Computed values

[r²SCAN] MgAl2PbO6 [R3]: formation energy per atom = -2.55 eV atom⁻¹
[GGA-PBEsol] Y4CoNi3Sn2 [Cm], -1.5% biaxial strain in (010), no Poisson relaxation: DOS near EF (about ±0.2 eV) = 0.651 states/eV per atom, strain-induced change in total energy = 6.380 meV/atom, direction-averaged in-plane stress σip (positive for tension) = -3.620 GPa
[LAK] fluorite-type platinum dialuminide [Fm-3m], +1% [111] uniaxial strain: DOS near EF (about ±0.2 eV) = 0.378 states/eV per atom, mean Fermi velocity ⟨vF⟩ = 10.38 10⁵ m/s, strain-induced change in total energy = 0.883 meV/atom, axial stress under uniaxial loading (tensile positive) = 1.542 GPa
[r²SCAN] MgFeCu2N [P4/mmm]: DOS near EF (about ±0.4 eV) = 0.429 states/eV per atom